Calculated properties

* otherwise H-covered Si(001)-2×1, reaction SiH3CH3(g) → SiH3* + CH3* (dissociative adsorption) at the two atoms of one dimer (bare Ge and bare Ge), 2.36 nm² cell: transition-state theory on r2SCAN+rVV10 (remark: this method missed its lab check on barriers) decadic logarithm of the rate per available site in 1/s, from the gas phase over the barrier, at 1 Torr and 400 °C -6.2, decadic logarithm of the rate per available site in 1/s, from the gas phase over the barrier, at 1 Torr and 600 °C -4.3, decadic logarithm of the rate per available site in 1/s, from the gas phase over the barrier, at 1 Torr and 800 °C -3.1, decadic logarithm of the rate per available site in 1/s, from the gas phase over the barrier, at 1 Torr and 1000 °C -2.2, log k (base 10, s⁻¹) referenced to the adsorbed state, T = 400 °C 1.2, log k (base 10, s⁻¹) referenced to the adsorbed state, T = 600 °C 3.7
* (101) surface of α-cristobalite SiO2 with 4.9 F/nm², etch step (*O)2SiF2 + H(g) → (*O)SiHF2 + *O• (H• breaking the Si-O back bond, from the Si side; once the site has reacted with 1 HF), 1.63 nm² surface cell: transition-state theory on r2SCAN+rVV10 (remark: this method missed its lab check on barriers; semilocal DFT tends to lower or remove radicals' barriers) log10 of the rate in s⁻¹ at which a free site reacts over the barrier with the gas at 1 Torr, 25 °C -33.8, log10 of the rate in s⁻¹ at which a free site reacts over the barrier with the gas at 1 Torr, 250 °C -17.1, log10 of the rate in s⁻¹ at which a free site reacts over the barrier with the gas at 1 Torr, 600 °C -8.3
* F/Si(111) at a coverage of one F on every top-layer Si atom, etch step (*Si)3SiF + H2O(g) → (*Si)2SiF(OH) + *SiH (H2O breaking the Si-Si back bond), 1.15 nm² surface cell: transition-state theory on RPBE//r2SCAN+rVV10 (remark: r2SCAN+rVV10 missed its lab check on barriers) log base 10 of the number of barrier crossings per second per open site from the gas at 25 °C and 1 Torr -26.9, log base 10 of the number of barrier crossings per second per open site from the gas at 250 °C and 1 Torr -14.4, log base 10 of the number of barrier crossings per second per open site from the gas at 600 °C and 1 Torr -7.6
* β-Si3N4 (0001) surface with NH2 and NH densities of 6.0 and 6.0 nm⁻², respectively, reaction N-SiH(NMe2)2* + N2H4 → N-SiH(NMe2)(NHNH2)* + HNMe2 (co-reactant's ligand exchange; following N-H* + SiH(NMe2)3 → N-SiH(NMe2)2* + HNMe2; the grafted Si is bonded to one NH of the surface), 1.50 nm² surface cell: transition-state theory on ωB97M-V//r2SCAN+rVV10 with a CCSD(T) cluster correction (remark: r2SCAN+rVV10 missed its lab check on barriers; a higher saddle may lie on the way) decadic logarithm of the rate per available site in 1/s, from the gas phase over the barrier, at 1 Torr and 100 °C -15.4, decadic logarithm of the rate per available site in 1/s, from the gas phase over the barrier, at 1 Torr and 200 °C -11.9, decadic logarithm of the rate per available site in 1/s, from the gas phase over the barrier, at 1 Torr and 300 °C -9.6, decadic logarithm of the rate per available site in 1/s, from the gas phase over the barrier, at 1 Torr and 400 °C -8.0, log k (base 10, s⁻¹) referenced to the adsorbed state, T = 100 °C -10.5, log k (base 10, s⁻¹) referenced to the adsorbed state, T = 200 °C -5.7
* α-phase Al2O3(0001) surface after hydroxylation, with an areal density of bridging OH of 15.3 nm⁻², reaction O-HfCl3* + H2O → O-HfCl2(OH)* + HCl (co-reactant's ligand exchange; following O-H* + HfCl4 → O-HfCl3* + HCl; the grafted Hf is bonded to one O and two OH of the surface), 1.37 nm² surface cell: transition-state theory on rev-vdW-DF2//r2SCAN+rVV10 (remark: r2SCAN+rVV10 missed its lab check on barriers; the products lie above the transition state) decadic logarithm of the rate per available site in 1/s, from the gas phase over the barrier, at 1 Torr and 100 °C 4.0, decadic logarithm of the rate per available site in 1/s, from the gas phase over the barrier, at 1 Torr and 200 °C 3.9, decadic logarithm of the rate per available site in 1/s, from the gas phase over the barrier, at 1 Torr and 300 °C 3.8, decadic logarithm of the rate per available site in 1/s, from the gas phase over the barrier, at 1 Torr and 400 °C 3.8, log k (base 10, s⁻¹) referenced to the adsorbed state, T = 100 °C 5.5, log k (base 10, s⁻¹) referenced to the adsorbed state, T = 200 °C 7.1
* GaN(0001):H, reaction AlCl3(g) + H* → AlCl2* + HCl(g) (exchange with a surface group; the molecule's Cl atom bonds to the surface group's H atom, and the rest of the molecule stays on the surface) at a surface Ga atom, H adatoms at 0.75 per surface atom, 1.05 nm² cell: transition-state theory on RPBE//r2SCAN+rVV10 (remark: not checked against measurements; the products lie above the transition state) decadic logarithm of the rate per available site in 1/s, from the gas phase over the barrier, at 1 Torr and 700 °C -2.7, decadic logarithm of the rate per available site in 1/s, from the gas phase over the barrier, at 1 Torr and 900 °C -2.0, decadic logarithm of the rate per available site in 1/s, from the gas phase over the barrier, at 1 Torr and 1100 °C -1.5, log k (base 10, s⁻¹) relative to an intermediate as the starting state, T = 700 °C 6.8, log k (base 10, s⁻¹) relative to an intermediate as the starting state, T = 900 °C 7.9, log k (base 10, s⁻¹) relative to an intermediate as the starting state, T = 1100 °C 8.6
* unmodified (-111) face of monoclinic-phase HfO2, etch step CHF3(g) → CF2 (near the surface, with no covalent bond to it) + F (on 1 Hf) + H (on 1 O) (CHF3 breaking its C-F bond), 1.31 nm² surface cell: transition-state theory on r2SCAN+rVV10 (remark: not checked against measurements; a lower path may exist) log10 of the rate in s⁻¹ at which a free site reacts over the barrier with the gas at 1 Torr, 250 °C -0.7, log10 of the rate in s⁻¹ at which a free site reacts over the barrier with the gas at 1 Torr, 600 °C 0.6, common logarithm of the elementary-step rate constant in s⁻¹ at 25 °C, referenced to the adsorbed state -3.3, common logarithm of the elementary-step rate constant in s⁻¹ at 250 °C, referenced to the adsorbed state 3.8, common logarithm of the elementary-step rate constant in s⁻¹ at 600 °C, referenced to the adsorbed state 7.6
* (2×1) Ge(100) with one hydrogen atom chemisorbed on each atom of the surface dimers, etch step (*Ge)2(*GeH)GeF + HCl(g) → (*Ge)(*GeH)GeClF + *GeH (HCl breaking the Ge-Ge back bond), 1.28 nm² surface cell: transition-state theory on HSE06-D3(BJ)//r2SCAN+rVV10 (remark: r2SCAN+rVV10 missed its lab check on barriers) log base 10 of the number of barrier crossings per second per open site from the gas at 25 °C and 1 Torr -16.7, log base 10 of the number of barrier crossings per second per open site from the gas at 250 °C and 1 Torr -8.2, log base 10 of the number of barrier crossings per second per open site from the gas at 600 °C and 1 Torr -3.6, decadic logarithm of the barrier-crossing rate constant in s⁻¹ from the adsorbed state at 25 °C -13.7, decadic logarithm of the barrier-crossing rate constant in s⁻¹ from the adsorbed state at 250 °C -2.5, decadic logarithm of the barrier-crossing rate constant in s⁻¹ from the adsorbed state at 600 °C 3.6
* H-covered 2×2 AlN(0001) with adsorbed N adatoms, reaction Ga(CH3)3(g) + H* → Ga(CH3)2* + CH4(g) (exchange with a surface group; the molecule's C atom bonds to the surface group's H atom, and the rest of the molecule stays on the surface) at a surface N adatom, 1.00 nm² surface cell: transition-state theory on ωB97M-V//r2SCAN+rVV10 (remark: not checked against measurements; a higher saddle may lie on the way) decadic logarithm of the rate per available site in 1/s, from the gas phase over the barrier, at 1 Torr and 1100 °C -1.7, decadic logarithm of the rate per available site in 1/s, from the gas phase over the barrier, at 1 Torr and 1350 °C -1.2, decadic logarithm of the rate per available site in 1/s, from the gas phase over the barrier, at 1 Torr and 1600 °C -0.9, log k (base 10, s⁻¹) referenced to the adsorbed state, T = 1100 °C 6.8, log k (base 10, s⁻¹) referenced to the adsorbed state, T = 1350 °C 7.7, log k (base 10, s⁻¹) referenced to the adsorbed state, T = 1600 °C 8.4
* H-covered 4H-SiC(0001) with bilayer steps, apart from the reacting sites, reaction SiHCl3(g) → SiCl3* + H* (dissociative adsorption; SiCl3 goes to the C atom and H to the Si atom) at an atom of a step's edge and the lower terrace's nearest (bare C and bare Si), 2.62 nm² surface cell: transition-state theory on rev-vdW-DF2//r2SCAN+rVV10 (remark: r2SCAN+rVV10 missed its lab check on barriers) decadic logarithm of the rate per available site in 1/s, from the gas phase over the barrier, at 1 Torr and 1100 °C 2.2, decadic logarithm of the rate per available site in 1/s, from the gas phase over the barrier, at 1 Torr and 1350 °C 2.1, decadic logarithm of the rate per available site in 1/s, from the gas phase over the barrier, at 1 Torr and 1600 °C 2.1, log k (base 10, s⁻¹) referenced to the adsorbed state, T = 1100 °C 11.3
* Mo(110), with half a layer of O in threefold hollows (2×1), reaction NH3 → NH2* + H* (dissociative adsorption), 1.12 nm² cell: transition-state theory on rev-vdW-DF2//r2SCAN+rVV10 (remark: r2SCAN+rVV10 missed its lab check on barriers) decadic logarithm of the rate per available site in 1/s, from the gas phase over the barrier, at 1 Torr and 300 °C 3.5, decadic logarithm of the rate per available site in 1/s, from the gas phase over the barrier, at 1 Torr and 400 °C 3.4, log k (base 10, s⁻¹) referenced to the adsorbed state, T = 100 °C 1.3, log k (base 10, s⁻¹) referenced to the adsorbed state, T = 200 °C 3.6, log k (base 10, s⁻¹) referenced to the adsorbed state, T = 300 °C 5.2, log k (base 10, s⁻¹) referenced to the adsorbed state, T = 400 °C 6.3